Calculated properties

Compound	Symmetry	System	Functional	Density of electronic states g(E) within roughly 0.2 eV on either side of the Fermi level [states/eV per atom]
C1 Ru1 Ta2	P63/mmc	at p = 15 GPa	GGA-PBEsol	0.519